DFT-PBE run on Al3As2P (#44), neutral As antisite on the P site, 30 atoms per supercell finished: mean radial shift ⟨Δr⟩ of the defect's first neighbours (negative if inward) = 0.066 angstrom, max. displacement of host atoms = 0.069 angstrom
PET-OMat-S (machine-learned potential) run on NiSi4Ti3 (#26) finished: G_Hill = 66.64 GPa, Young's modulus E in the Hill approximation = 173.2 GPa, VRH Poisson's ratio = 0.299
DFT-PBEsol run on N3NbZr2 (#164) finished: V/N = 11.3 A^3/atom
DFT-PBEsol run on GeLi2O5Ti (#129) finished: direction-averaged optical dielectric constant = 3.775, static refractive index n(0) averaged over directions = 1.943, birefringence (ne − no) = -0.088
DFT-PBEsol run on BaPbSr2Hf4O12 (P4/mmm) finished: computed VBM–CBM gap = 3.60 eV
DFT-r2SCAN run on NiPtSi2 (#31), (100) facet, thickness t = 14.0 Å finished: electron work function = 4.92 eV
DFT-PBEsol run on Ga3AlIn2N6 (P31m), (10-10) surface, 9.9 Å film finished: nearest-neighbor distance averaged over all atoms = 1.928 angstrom, slab thickness between the outermost nuclei = 8.147 angstrom, shortest interatomic contact = 1.844 angstrom
SevenNet-0 (machine-learned potential) run on Ca3MgSe4 (Pm-3m) finished: V/N = 25.1 A^3/atom
DFT-PBEsol run on As3GaIn2 (#156), (11-20) facet, thickness t = 6.3 Å finished: γ_surf = 0.60 J/m^2
DFT-PBEsol run on Cd3HgS2Te2 (#8) finished: energy of mixing ΔE_mix (reference states: Cd3HgTe4 and Cd3HgS4, both in space group Cm) = 47.58 meV/atom
DFT-PBEsol run on MoNbP3Ta (#38) finished: E_form = -0.95 eV atom⁻¹
DFT-PBE run on Bi2ClLuO4 (#123), neutral Bi interstitial, 32-atom supercell, elemental reference states finished: ΔEf = 4.96 eV
DFT (LDA) run on MgO6Zn5 (#156), N replacing O (site 2 of 6), 1 in every 18 substituted (remark: doubtful: it includes the strain energy of another functional's geometry) finished: ΔE_sub = 4.37 eV
DFT-PBEsol run on HfNZr (#65), (100) facet, thickness t = 7.5 Å finished: DOS within ~0.2 eV of EF = 0.733 states/eV per atom
PET-OMat-S+D3(BJ) (machine-learned potential) run on BiSb5Te9 (#8) finished: V/N = 32.3 A^3/atom
DFT-PBEsol run on lithium indate (LiInO2) (#141), neutral missing Li atom, 32-atom supercell at +1.2% (001) epitaxial strain finished: net spin magnetization integrated over the cell = 0.999 Bohr magnetons, largest on-site spin moment = 0.132 Bohr magnetons